Simulation summary

Compound	Space group	System	Theory	Result
olivine-type Al2MgS4	-	+0.75% biaxial strain in the (010) plane	GGA-PBEsol	maximum distance from S to its first-shell neighbors 2.633 angstrom; strain perpendicular to the (010) plane -0.516 %
BiCu2S3	P2_1/c, #14	-0.75% uniaxial strain along [100]	GGA-PBEsol	maximum distance from S to its first-shell neighbors 2.283 angstrom; mean lateral strain ε_lat 0.235 %
Zn3S2Se	C222, #21	-	GGA-PBE	maximum distance from S to its first-shell neighbors 2.414 angstrom
InSbS4	Cmmm, #65	at 2 GPa	GGA-PBEsol	maximum distance from S to its first-shell neighbors 2.654 angstrom; volume change -3.010 %
ordered ZnS0.75Te0.25	Cm, #8	at 4 GPa	GGA-PBE	maximum distance from S to its first-shell neighbors 2.383 angstrom; volume change -5.723 %
FeLiS2O8	C2/m, #12	+1.5% biaxial strain in the (100) plane	GGA-PBEsol	maximum distance from S to its first-shell neighbors 1.506 angstrom; strain perpendicular to the (100) plane -0.425 %
HfS3	P2_1/m, #11	+1.5% biaxial strain in the (001) plane	PBE+D3(BJ)	maximum distance from S to its first-shell neighbors 2.710 angstrom; strain perpendicular to the (001) plane -0.846 %
ordered Mg0.625Cd0.375S	P222, #16	-1% uniaxial strain along [100]	GGA-PBEsol	maximum distance from S to its first-shell neighbors 2.523 angstrom; mean lateral strain ε_lat 0.419 %
PdSeS	Pca21	+1.5% biaxial strain in the (010) plane	rev-vdW-DF2	maximum distance from S to its first-shell neighbors 2.386 angstrom; strain perpendicular to the (010) plane -3.929 %
PtHfS4	P2/m, #10	+2% biaxial strain in the (100) plane	PBE+D3(BJ)	maximum distance from S to its first-shell neighbors 2.557 angstrom; strain perpendicular to the (100) plane -1.797 %
Cs4H4Se3SO16	P1, #1	-	GGA-PBEsol	maximum distance from S to its first-shell neighbors 1.577 angstrom
costibite (CoSbS)	-	at 5 GPa	GGA-PBEsol	maximum distance from S to its first-shell neighbors 2.522 angstrom; volume change -3.429 %